Computed values

Compound  System  Method  Remark  Result
atomic I adsorbed on Si-terminated CoSi2(111) precovered with 6.3 CH2CHCH2 per nm²  1.12 nm² cell  rev-vdW-DF2  this method missed its lab check on clean surfaces; the surface itself rearranges; the layer rearranges into a higher form than its reference, and a lower one may exist; the search may have missed a lower arrangement of the layer  adsorption energy, with more negative values meaning stronger binding -1.67 eV; change in adsorption energy relative to the clean surface (positive = weaker binding) 0.85 eV
transition state of the gas-phase ligand exchange Rh(acac)(cod) + AlCl3 → Rh(cod)Cl + Al(acac)Cl2  singlet path, step 1 of 2; acac: acetylacetonate, cod: 1,5-cyclooctadiene  ωB97X-D3(BJ)  -  imaginary frequency ν‡ (absolute value) 126 cm^-1; carbon–aluminum interatomic distance for the additional bond joining the reactants 2.26 Å; Mayer bond order of the additional C–Al bond between the two reactants 0.45; Hirshfeld group charge Q of the atoms originating from the first reactant 0.33 e